Calculated properties

We ran DFT (PBEsol) on FeMnCo2Sc2Ge4 (space group C222) (remark: not the ground state) and found that its mixing energy relative to ScCoFeGe2 and ScCoMnGe2 in the I-4m2 structure is 6.762 meV per atom, its Poisson's ratio from the Hill-averaged bulk and shear moduli is 0.318, its longitudinal wave speed c_L in a polycrystal is 5.694 km s⁻¹, its isotropic aggregate V_S is 2.939 km s⁻¹ and its Debye temperature from elastic constants is 400.6 K.